With HSE, we obtain for a defect pair of Ga at the Al position and La at the Al position (Ga_Al–La_Al) in alpha-Al2O3 (charge +2, spin 1, about C1 symmetry, nucleus: O with 4 Al at 1.85 to 2.00 Å, 2.51 Å from the atom with the most spin) a site-projected net spin of p character (PAW sphere) of 0.047 electrons.